amorphous In-Ga-Zn-O (In:Ga:Zn = 5:1:6), In atom (neighbours O at 2.05, 2.08, 2.12, 2.25 and 2.47 Å; nearest metal Zn at 2.94 Å; 6.4 Å from the defect) at an O vacancy holding one H (charge 0; as H on metal; the missing O was bonded to 3 In and 1 Zn; nearest metals Zn at 1.9 Å, In at 2.5 Å, Zn at 2.6 Å, In at 2.6 Å and In at 2.8 Å); r2SCAN (remark: a learned potential made the glass; the structure isn't a minimum in HSE06; it may ionize in a larger cell; this form is never the stable one in HSE06); net s spin on the atom (in its PAW sphere) 0.004 electrons; net p spin on the atom (in its PAW sphere) 0.000 electrons; net d spin on the atom (in its PAW sphere) 0.000 electrons
amorphous InGaZnO4, In atom (neighbours O at 2.04, 2.07, 2.11, 2.15 and 2.20 Å; nearest metal Ga at 3.19 Å; 4.93 Å from the defect) at an O vacancy holding one H (charge 0; as H on metal; the missing O was bonded to 2 Ga and 1 Zn; nearest metals Zn at 1.8 Å, Ga at 1.9 Å, Ga at 1.9 Å, Zn at 3.2 Å and In at 3.3 Å); r2SCAN (remark: a learned potential made the glass; it may ionize in a larger cell; this form is never the stable one in HSE06); net s spin on the atom (in its PAW sphere) 0.003 electrons; net p spin on the atom (in its PAW sphere) 0.002 electrons; net d spin on the atom (in its PAW sphere) 0.001 electrons
amorphous Ga-Zn-O with Ga:Zn = 5:1, Ga atom (neighbours O at 1.79, 1.83, 1.91 and 1.91 Å; nearest metal Ga at 2.99 Å; 2.95 Å from the defect) at interstitial H (charge 0; as H on metal; nearest metals Zn at 1.9 Å, Ga at 2.2 Å, Ga at 2.8 Å, Ga at 2.9 Å and Ga at 3.0 Å); HSE06 on r2SCAN geometries (remark: a learned potential made the glass; this form is never the stable one in HSE06); net s spin on the atom (in its PAW sphere) -0.001 electrons; net p spin on the atom (in its PAW sphere) -0.002 electrons; net d spin on the atom (in its PAW sphere) 0.000 electrons
amorphous In-Ga-Zn oxide (In:Ga:Zn = 2:1:1), O atom (neighbours Zn at 1.93 Å (which has 4 O), In at 2.13 Å (5 O), In at 2.22 Å (6 O), In at 2.61 Å (5 O); 2.62 Å from the defect) at an O vacancy (charge +1; the missing O was bonded to 2 In and 2 Zn; nearest metals Zn at 1.8 Å, Zn at 1.9 Å, In at 2.0 Å, In at 2.4 Å and Ga at 3.7 Å); LAK on r2SCAN geometries (remark: a learned potential made the glass; it may ionize in a larger cell; this form is never the stable one in HSE06); net s spin on the atom (in its PAW sphere) 0.010 electrons; net p spin on the atom (in its PAW sphere) 0.060 electrons
amorphous In-Ga-Zn-O (In:Ga:Zn = 4:1:1), Zn atom (neighbours O at 1.87, 1.91 and 1.93 Å; nearest metal In at 3.05 Å; 1.96 Å from the defect) at an O vacancy holding one H (charge 0; as H on metal; the missing O was bonded to 1 In and 2 Ga; nearest metals In at 1.9 Å, Zn at 2.0 Å, In at 2.4 Å, In at 2.5 Å and Ga at 3.4 Å); LAK on r2SCAN geometries (remark: a learned potential made the glass; the structure isn't a minimum in HSE06; this form is never the stable one in HSE06); net s spin on the atom (in its PAW sphere) 0.000 electrons; net p spin on the atom (in its PAW sphere) 0.015 electrons; net d spin on the atom (in its PAW sphere) 0.020 electrons
amorphous In-Ga-Zn-O (In:Ga:Zn = 2:3:1), O atom (neighbours Ga at 2.01 Å (which has 5 O), Ga at 2.02 Å (5 O), In at 2.10 Å (4 O), In at 2.25 Å (5 O); 3.41 Å from the defect) at an O vacancy (charge +1; the missing O was bonded to 1 In, 1 Ga and 1 Zn; nearest metals Ga at 1.7 Å, Zn at 2.0 Å, In at 2.1 Å, In at 3.2 Å and Zn at 3.5 Å); HSE06 on r2SCAN geometries (remark: a learned potential made the glass; this form is never the stable one in HSE06); net s spin on the atom (in its PAW sphere) 0.006 electrons; net p spin on the atom (in its PAW sphere) 0.048 electrons
amorphous In-Ga-Zn-O (In:Ga:Zn = 2:1:3), O atom (neighbours Zn at 1.91 Å (which has 4 O), Zn at 1.97 Å (4 O), Zn at 2.01 Å (4 O), Ga at 2.15 Å (5 O); 2.49 Å from the defect) at interstitial H (charge 0; as H on metal; nearest metals Zn at 1.7 Å, In at 2.0 Å, Zn at 2.8 Å, Zn at 2.9 Å and Zn at 3.0 Å); LAK on r2SCAN geometries (remark: a learned potential made the glass; the structure isn't a minimum in HSE06; this form is never the stable one in HSE06); net s spin on the atom (in its PAW sphere) 0.003 electrons; net p spin on the atom (in its PAW sphere) 0.087 electrons
amorphous In-Zn-O with In:Zn = 1:5, O atom (neighbours Zn at 1.90 Å (which has 4 O), Zn at 1.93 Å (4 O), Zn at 2.05 Å (4 O), In at 2.30 Å (5 O); 2.5 Å from the defect) at interstitial H (charge 0; as H on metal; nearest metals Zn at 1.8 Å, In at 2.0 Å, Zn at 2.8 Å, Zn at 2.9 Å and Zn at 3.0 Å); r2SCAN (remark: a learned potential made the glass; the structure isn't a minimum in HSE06; this form is never the stable one in HSE06); net s spin on the atom (in its PAW sphere) 0.003 electrons; net p spin on the atom (in its PAW sphere) 0.067 electrons